## MnCd2Te3 (space group P6_3mc)
SOGGA results
remark: not the ground state
direction-averaged hole mass m_h (harmonic mean): 0.190 m_0
largest single-site spin moment (m_max): 4.256 μ_B

## AgCaTeCl (space group R-3m)
rVV10 results
direction-averaged hole mass m_h (harmonic mean): 0.513 m_0
G_H: 14.54 GPa
modulus of elasticity (Hill average): 39.30 GPa
c11: 62.59 GPa
c12: 35.95 GPa

## ZnAg2SiSe2S2 (space group Pc)
r2SCAN results
remark: doubtful
direction-averaged hole mass m_h (harmonic mean): 0.972 m_0

## SrCaBr4 (space group Cmmm)
TASK results
direction-averaged hole mass m_h (harmonic mean): 2.119 m_0

## B5N2P2As (space group Imm2)
PBEsol results
direction-averaged hole mass m_h (harmonic mean): 0.272 m_0
G_H: 177.6 GPa
modulus of elasticity (Hill average): 415.8 GPa
Poisson's ratio ν_H in the Hill approximation: 0.171
Vickers hardness (empirical model): 26.82 GPa

## Ca8N2P2TeSe (space group Amm2)
r2SCAN results
direction-averaged hole mass m_h (harmonic mean): 0.378 m_0
highest Γ-point phonon frequency of the simulation cell: 516.8 cm^-1

## InCs2Cl5 (space group I4mm)
AM05 results
remark: doubtful
direction-averaged hole mass m_h (harmonic mean): 3.308 m_0

## InLuSb2O8 (space group Cm)
r2SCAN results
remark: doubtful
direction-averaged hole mass m_h (harmonic mean): 7.099 m_0

## TlSrLiCl6 (space group P312)
mTASK results
direction-averaged hole mass m_h (harmonic mean): 1.944 m_0

## TaLaCa2O6 (space group R-3)
PBEsol results
direction-averaged hole mass m_h (harmonic mean): 2.749 m_0
G_H: 63.00 GPa
modulus of elasticity (Hill average): 163.2 GPa
c11: 246.6 GPa
c12: 114.3 GPa

## Mg2BeO3 (space group Cc)
PBEsol results
remark: doubtful
direction-averaged hole mass m_h (harmonic mean): 1.132 m_0

## antiperovskite lithium oxide bromide (space group Pm-3m)
WC results
direction-averaged hole mass m_h (harmonic mean): 1.054 m_0

## Cu2InYO4 (space group R-3m), (1,1) superlattice
PBEsol results
remark: doubtful
direction-averaged hole mass m_h (harmonic mean): 4.117 m_0

## Ag2PbSiS3Se (space group P1)
optPBE-vdW results
direction-averaged hole mass m_h (harmonic mean): 0.585 m_0

## ZnMgRbBO3Br2 (space group R3)
PBEsol results
remark: doubtful
direction-averaged hole mass m_h (harmonic mean): 2.091 m_0

## BiBa4Te2I (space group I4/mmm)
r2SCAN results
direction-averaged hole mass m_h (harmonic mean): 0.388 m_0

## ordered Ca0.5Sr2.5As2 (space group P-3m1)
LAK results
direction-averaged hole mass m_h (harmonic mean): 0.448 m_0

## MgCuAgSiSe4 (space group I-4)
SCAN+rVV10 results
direction-averaged hole mass m_h (harmonic mean): 0.398 m_0

## BaMg2SbBi (space group P3m1)
TM results
direction-averaged hole mass m_h (harmonic mean): 0.203 m_0

## BiAlBa2O6 (space group Fm-3m)
SCAN results
remark: doubtful
direction-averaged hole mass m_h (harmonic mean): 0.994 m_0

## Ti4Al2O11 (space group P-1)
PBEsol results
direction-averaged hole mass m_h (harmonic mean): 4.134 m_0

## TiZrHfS6 (space group P312)
optB88-vdW results
direction-averaged hole mass m_h (harmonic mean): 0.630 m_0

## In4Y3LaO12 (space group Pm)
r2SCAN results
direction-averaged hole mass m_h (harmonic mean): 1.152 m_0
highest Γ-point phonon frequency of the simulation cell: 622.7 cm^-1
ΔH_mix relative to LaInO3 (Pnma) and YInO3 (Pnma): 6.183 meV per atom

## SnCdAgCuS4 (space group I-4)
mBJ results
direction-averaged hole mass m_h (harmonic mean): 0.577 m_0